First-principles data

With HSEsol, we obtain for zinc-blende ZnS a magnetic moment of 0.00 μB per atom.
With r2SCAN+rVV10, we obtain for Ba₅As₂O₂ (space group Ima2, no. 46) a magnetic moment of 0.00 μB per atom.
Calculations on strontium disulfide (space group I4/mcm, no. 140) with r2SCAN+rVV10 yield a magnetic moment of 0.00 μB per atom.
Calculations on tetragonal spinel Cu₂GeO₄ with r2SCAN meta-GGA yield a magnetic moment of 0.00 μB per atom.
With r2SCAN meta-GGA, we obtain for IrZnF₆ (space group R-3, no. 148) (remark: the magnetic order is undecided) a magnetic moment of 0.12 μB per atom.
Calculations on Ga₂Y₆N (space group Fm-3m, no. 225) with GGA-PBEsol yield a magnetic moment of 0.00 μB per atom.
Calculations on silver lead pyrophosphate (space group P-1, no. 2) with r2SCAN meta-GGA yield a magnetic moment of 0.00 μB per atom.
Calculations on perovskite CrTlO₃ with r2SCAN meta-GGA yield a magnetic moment of 0.00 μB per atom.